First-principles data

crystal & symmetry & system & method & result & expt. \\
\hline
Sr-Ga compound SrGa8 & I4/mmm & wavelength: 800, thickness: 10 & DFT-PBEsol & yellowness b* -1; chroma C* 1; share of sunlight that a flat surface absorbs 20 %; transmittance of daylight through a film 10 nm thick 10 %; width of the hyperbolic range of photon energy 0.00 eV; contrast of the reflectance between polarisations at 800 nm 6 points & - \\
MnP-type MoAs & - & - & DFT-PBE & formation energy -0.23 eV/atom & - \\
In3AlSe5S & Pm & - & at 0 K, r²SCAN+rVV10 & largest clamped Pockels coefficient r 10.70 pm/V; largest clamped n³r 190.0 pm/V; clamped n³r over the permittivity along the field in the best direction 22.09 pm/V & - \\
Hg4SiO4 & I41/a & - & DFT-r2SCAN & density 9.26 g/cm³; energy above competing phases 50 meV/atom; cohesive energy 3.15 eV/atom & - \\
α-Al4SiC4 & - & - & DFT-r2SCAN & formation energy -0.19 eV/atom & - \\
LiNiSb & F-43m & - & r²SCAN, for the best-conducting or the mean polarisation & energy of the lowest plasmon for the best-conducting or the mean polarisation 15.42 eV & - \\
ZrCoGeH & P4/nmm & - & DFT-r2SCAN & net magnetic moment 0.00 μB/atom & - \\
rubidium silver niobium oxide (RbAg3Nb4O12) & C2/m & - & DFT-r2SCAN & net magnetic moment 0.00 μB/atom & - \\
As2Te2S & P21/c & - & r²SCAN, of the electrons alone, at long wavelengths & birefringence 0.963; refractive index 3.507 & - \\
SbSeCl & Pnma & - & optB86b-vdW & calculated band gap 1.30 eV & - \\
BaPtAs & P-6m2 & - & DFT-r2SCAN & phonon-limited resistivity at 300 K along the best direction in r2SCAN 37.58 μΩ cm; ratio of the highest to the lowest resistivity by direction in r2SCAN 15.77; phonon-limited resistivity at 77 K by Ziman's formula 11.92 μΩ cm; rise of the phonon-limited resistivity with temperature at 300 K in r2SCAN 0.34 % per K; Drude lifetime of the electrons at 300 K in r2SCAN 4.6 fs; plasma energy in r2SCAN 4.41 eV & - \\
sodium gold phosphide (Na2AuP) & Cmcm & - & DFT-r2SCAN & rise of pressure for each kelvin at fixed volume and 300 K by r2SCAN 3.03 MPa/K & - \\
palladium lead sulfide (Pd3Pb2S2) & I213 & - & DFT-r2SCAN & density 8.96 g/cm³; energy above competing phases 10 meV/atom; cohesive energy 3.89 eV/atom; states at Fermi level 0.32 per eV per atom & Pd3Pb2S2 (laflammeite, monoclinic): density 9.41 g/cm³ (natural mineral, calculated from X-ray cell) \\
Li2Pt3 & R-3m & - & DFT-r2SCAN & formation energy -0.52 eV/atom & - \\
La-Y-In compound LaY2In & P4/mmm & - & DFT-r2SCAN & volume 30.5 Å³/atom & - \\
PtInAl & P4/mmm & - & DFT-r2SCAN & width of the hyperbolic range of photon energy 0.00 eV; chroma C* 33; lightness L* 88; redness a* -1; yellowness b* 33; least plasma energy over polarisations 6.43 eV & - \\